Simulation summary

| formula | symmetry | case | functional | remark | result | experiment |
|---|---|---|---|---|---|---|
| Ge2 Pd1 Ru1 | P2<sub>1</sub> | - | MACE-MPA-0 (machine-learned potential) | - | lowest optical phonon at the zone centre (negative if imaginary) 78.48 cm⁻¹ | - |
| rhombohedral germanium telluride | - | at a pressure of 6 GPa | GGA-PBEsol | without LO-TO splitting | highest zone-center phonon 97 cm⁻¹ | GeTe (rhombohedral, R3m) at ambient pressure: highest zone-centre phonon = 122 cm⁻¹ (A1 mode, Raman) |
| hcp cobalt | - | biaxially strained by -1.6% in the (0001) plane | WC | - | theoretical band gap 0.0 eV | unstrained Co (P63/mmc): band gap = 0 eV (a metal, no gap) |
| Mg2ZnO3 | P-3m1 | -1.6% uniaxial strain along [0001] | r2SCAN+D4 | - | electron effective mass 0.34 electron masses | - |
| Al1 Ga2 In1 O6 | Cm | at a pressure of 3 GPa | RPBE | - | volume 12 Å³ per atom | - |
| strontium aluminum tantalate (Sr<sub>2</sub>AlTaO<sub>6</sub>) | P4/mmm | - | GGA-PBEsol | - | volume 12 Å³ per atom | - |
| Co2 Mo1 P4 V1 | P-6m2 | under uniaxial strain of +3% in the [0001] direction | LDA | - | volume 12 Å³ per atom | - |
| tetragonal Ruddlesden-Popper Sr3Hf2O7 | I4/mmm | +1.6% biaxial strain in the (001) plane, other dimensions held | r²SCAN | - | hole mass (harmonic mean over directions) 1.478 m_e; energy relative to the unstrained cell 8.255 meV/atom; mean in-plane stress, positive in tension 5.383 GPa | - |